LAK on r2SCAN geometries gives an O atom (bonded to 1 In, 1 Ga and 2 Zn; 3.80 Å from the defect) at interstitial H (charge -1; as H on metal; nearest metals Zn at 1.7 Å, Ga at 1.8 Å, Zn at 2.2 Å, Ga at 2.9 Å and Ga at 3.1 Å) in low-density a-InGaZnO4 model with ρ = 5.53 g·cm⁻³ (remark: such values missed their lab check; a learned potential made the glass; usually not the lowest form at this charge) a quadrupole coupling C_Q of ¹⁷O of 3.31 MHz.
rev-vdW-DF2 predicts that the band of the rock of NH2 bonded to Si (mixed with the motion of the slab's own bonds; 3 modes per cell) at the reacting site before the step N-H* + Hf(NEtMe)4 → N-Hf(NEtMe)3* + HNEtMe on α-cristobalite SiO2(101) surface with 4.9 NH2/nm² (computational cell 1.6 nm² in area) (remark: not checked against measurements; one of several forms of this termination) has an infrared intensity (per cell, field normal to the surface) of 3.5 km/mol.